Computed values

1. PbTi2SnO6 (space group Amm2), under biaxial strain of +2.4% in the (001) plane: mBEEF (remark: doubtful: it relaxed to a cell whose proportions differ from the given one's by over 8%) calculated electronic band gap 1.76 eV
2. Ti3Pt2Au (space group P4/mmm), on the lattice of Sc3Pt2Au: OFR2 calculated electronic band gap 0.00 eV
3. Ba3Sr3Se2Te4 (space group C2): DFT (r2SCAN) calculated electronic band gap 2.16 eV
4. RuPdAlGa (space group Pmmm): DFT-PBEsol calculated electronic band gap 0.00 eV
5. Mg4RhPd2Au (space group R-3m), +2% uniaxial strain along [0001]: DFT-PBEsol calculated electronic band gap 0.00 eV
6. Sn2CGe (space group P6_3mc): HSEsol calculated electronic band gap 0.00 eV
7. Y3Ru2In (space group P4/mmm), under biaxial strain of +2% in the (110) plane: hybrid DFT (HSE06) calculated electronic band gap 0.00 eV
8. Ge4RuP4 (space group P1), under biaxial strain of +1.5% in the (001) plane: hybrid DFT (HSE06) calculated electronic band gap 1.87 eV
9. Ag4TiTe3S (space group Cm): hybrid DFT (HSE06) calculated electronic band gap 1.63 eV
10. GaVO4 (space group C2/m), at the lattice parameters of AlVO4: GW (G0W0@HSE06) calculated electronic band gap 4.39 eV
11. Cd2SbAsBr2 (space group Pm): SCAN0 calculated electronic band gap 1.51 eV
12. Pb4SnS3Te2 (space group Imm2): revPBE0 calculated electronic band gap 1.41 eV
13. LaZnPO (space group R-3m): hybrid DFT (HSE06) calculated electronic band gap 1.99 eV [lab value: LaZnPO (phase not stated): optical gap = 1.7 eV (direct allowed; weak absorption tail below 3 eV, assigned with bulk data and calculations, optical absorption)]
14. AgZn3InS5 (space group P1), external pressure of 4 GPa: optB88-vdW calculated electronic band gap 1.36 eV
15. Na2InSbI6 (space group R3): DD-PBE0 calculated electronic band gap 2.22 eV
16. Cs2Na3LiF6 (space group C2): MS0 calculated electronic band gap 6.88 eV